r2SCAN+rVV10 predicts that a surface O atom (bonded to Hf, and to Hf of the adsorbate; accepting an H bond from O; level with the adsorbate-free surface's top heavy atom) beside the adsorbed product of the step O-Hf(NMe2)3* → O-Hf(NMe2)(NMeCH2)* + HNMe2 (earlier: Hf(NMe2)4 binds at O-H and loses NMe2 as HNMe2) on hydroxylated (-111) surface of monoclinic HfO2 with 2.3 terminal and 2.3 bridging OH groups per nm² (coverage = 0.76/nm2) (remark: the product may have lower forms) has an O–Hf bond length of 2.04 Å, an interatomic distance of the O-Hf bond (substrate to adsorbate) of 1.92 Å and a H-to-acceptor distance in the hydrogen bond received from oxygen of 2.02 Å.